## As2O3 in Pccn
B3LYP results
theoretical band-gap energy: 4.5 eV
experiment: As2O3 (phase not stated): band gap = 4.0 eV (approximate value)

## orthorhombic BaPbTi2O6 in Amm2, external pressure of 6 GPa
GGA-PBEsol results
cell parameter a: 7.799 angstrom
length of lattice vector b: 5.551 angstrom
c-axis lattice parameter: 5.571 angstrom
density ρ: 7.383 g/cm3
mean nearest-neighbor separation: 2.044 angstrom
distance from lead to the closest atom in its first coordination shell: 2.529 angstrom

## monoclinic CsAuBr2Cl in Cm, [100], [010] shear strain component = +1.12%
GGA-PBEsol results
E_strained − E_unstrained: 0.056 meV/atom
shear stress: 0.054 GPa

## tetragonal Sc2InN3 in I4/mmm
GW (G0W0 from PBE) results
theoretical band-gap energy: 1.6 eV